Compound  Symmetry  Functional  Result
SrCaTiSnO6  Pmm2  DFT (LDA)  density ρ 5.302 g cm⁻³; mean distance to the closest neighbouring atom 2.023 Å; unit-cell edge length a 5.503 Å; length of lattice vector b 5.521 Å; cell length c 4.023 Å; ⟨d⟩ from the Ca site to its 12 NNs 2.807 Å
lanthanum vanadite  R$\bar{3}$c  DFT (r2SCAN)  density ρ 6.581 g cm⁻³; mean distance to the closest neighbouring atom 2.077 Å; unit-cell edge length a 5.569 Å; cell length c 13.41 Å; ⟨d⟩ from the V site to its 6 NNs 1.993 Å